Simulation summary

Within DFT-r2SCAN, Ba4SrH4(CN2)3 (space group C2/m, monoclinic) is found to have a computed band gap E_g of 3.2 eV. BeSe (space group P42/mnm, tetragonal) was studied in DFT-HSE06, where its computed minimum vertical gap between the valence and conduction bands equals 4.29 eV, its computed E_gap with SO coupling equals 3.59 eV, its theoretical density equals 4.08 g/cc and its formation energy with respect to competing phases equals 61 meV/atom. Experimentally, BeSe (F-43m) has a band gap of 4.2 eV. Experimentally, BeSe (sphalerite, F-43m) has a density of 4.315 g/cm³. Experimentally, BeSe (zincblende, F-43m) has a smallest direct gap of 5.5 eV (direct gap at zone centre). Zn2PtO4 (space group Imma, orthorhombic) was studied in the study of doping limits (r²SCAN, against HSE06's band edges), where its p-type doping limit relative to the valence band maximum equals 0.36 eV, its n-type dopability limit below the conduction-band minimum (CBM) equals 0.77 eV and its min(n-type doping limit below CBM, p-type doping limit above VBM) equals 0.36 eV. Within learned potential, on a structure that it relaxed and DFT didn't, the (010) facet of Rb3B4C32 (space group P2/m, monoclinic) is found to have a MLIP adsorption energy of O (MLIP-relaxed structure, no DFT relaxation) of 2.26 eV. ScWO4 (space group Cmmm, orthorhombic) was studied in r²SCAN+U, where its theoretical density equals 6.93 g/cc and its formation energy with respect to competing phases equals -14 meV/atom. CaPt3P (space group P4/nmm) was studied in DFT-PBEsol, where its shear modulus equals 64 GPa and its modulus of elasticity in tension equals 170 GPa. Within the study of a defect (r²SCAN, against HSE06's band edges), Pb replacing Bi (PbBi) in Bi2MgS4 (space group Pnma, orthorhombic) is found to have a ΔE_f of the defect at midgap under optimal growth conditions for its formation of 0.13 eV. AlNbO4 (space group I41md, tetragonal) was studied in DFT-r2SCAN, where its shear modulus equals 118 GPa and its modulus of elasticity in tension equals 302 GPa. NiTeO3 (space group Pnma) was studied in r²SCAN+U, where its shear modulus equals 66 GPa and its modulus of elasticity in tension equals 166 GPa. The (001) facet of Ti2BiSb3 (space group Fmm2, orthorhombic) was studied in DFT-r2SCAN, where its specific surface energy equals 0.9 J/m^2. EuAg12Cd11Ga12Te36 (space group Cm, monoclinic) was studied in r²SCAN+rVV10 (remark: the magnetic order is undecided), where its largest site-resolved magnetic moment equals 6.85 μB, its magnetization equals 0.04 T and its energetic preference for ferromagnetism over the lowest-lying alternative ordering equals 0.0 meV per magnetic atom. CsScWO3F4 (space group P1) was studied in r²SCAN+rVV10, where its magnetic moment equals 0.0 μB/atom. SrAl2C2 (space group Pnma, orthorhombic) was studied in DFT-HSE06, where its computed band gap E_g equals 1.9 eV. Within DFT-r2SCAN, the (71-1) facet of CaScHf3N5 (space group C2/m, monoclinic) is found to have a WF of 1.8 eV. Within r²SCANh, CrSiTeO8 (space group C2221, orthorhombic) is found to have a formation energy from the elements of -1.7 eV per atom. Within r²SCAN+rVV10, RbYSn2O6 (space group P21/c, monoclinic) is found to have a formation energy from the elements of -2.4 eV per atom. Within DFT-r2SCAN, the (0001) surface of La6IrGa2 (space group P-62m) is found to have a specific surface energy of 0.8 J/m^2. Within DFT-r2SCAN, RbHfAsS (space group R3m, rhombohedral) is found to have a theoretical density of 6.00 g/cc, a formation energy with respect to competing phases of 32 meV/atom and an atomization energy per atom of 4.56 eV per atom. Within DFT-r2SCAN, NaSc2Ti6Mo2N11 (space group R-3m) is found to have a shear modulus of 134 GPa and a modulus of elasticity in tension of 338 GPa. The (310) facet of Zr3TaN4 (space group Pm-3m, cubic) was studied in DFT-PBEsol, where its specific surface energy equals 2.0 J/m^2. Within RPBE, the (100) facet of Sc5Se6S2 (space group P4332, cubic) is found to have a hydrogen adsorption energy calculated with the RPBE functional of 0.32 eV, a RPBE E_ad(OH) of 0.15 eV and a RPBE adsorption energy difference ΔE_H − ΔE_OH of 0.16 eV. Be4ThN4 (space group I4/m, tetragonal) was studied in DFT-r2SCAN, where its magnetic moment equals 0.0 μB/atom. Within DFT-PBEsol, PbV2O6 (space group C2/m, monoclinic) is found to have a magnetic moment of 0.0 μB/atom. Within DFT-r2SCAN, OsSi22O44(PO4) (space group C2) is found to have a formation energy from the elements of -2.8 eV per atom.